formula, symmetry, method, CIELAB lightness, CIELAB a*, CIELAB yellow-blue coordinate b*, C*ab
SrLa₂Sn₂ intermetallic, "P4/mbm, tetragonal", r2SCAN, 76, 1, -1, 2
ErMo2Al4, I4/mmm, r2SCAN, 75, 4, 2, 5
Ni8ZnGe2, C2/m, r2SCAN, 80, 2, 7, 8
Mg₂HfZr₂ intermetallic, "I4/mmm, tetragonal", r2SCAN, 82, 1, 1, 1
Sc₈RhGa₃ intermetallic, "P6₃mc, hexagonal", r2SCAN, 77, -1, 6, 6
La₄B₃C₄, "P2/m, monoclinic", r2SCAN, 61, 1, 3, 3
calcium iron zinc nitride (Ca₂FeZnN), "P4/mmm, tetragonal", r2SCAN, 73, -3, 5, 6
Hf₄RhIr₂ intermetallic, "R3̄m, rhombohedral", r2SCAN, 74, 0.00, 10, 10